Computed values

SnAlAuSe₄ [C2], atomic ordering with C2 symmetry | PBEsol | D_calc 6.026 g/cm3 | ⟨dNN⟩ 2.444 angstrom | a 8.009 angstrom | b-axis length 11.22 angstrom | c lattice constant 12.76 angstrom | cell angle beta (conventional cell) 108.3 degrees
sodium oxide [P3̄m1] | CAM-B3LYP | calculated VBM–CBM gap 4.61 eV
Bi3Sb2Se2 [C2/m] | BEEF-vdW | E_f -0.11 eV/atom
Cd₃Pb₂SeTe₄ [I4mm], at 4.5 gigapascals | SOGGA11 | average volume per atom 27.1 Å3/atom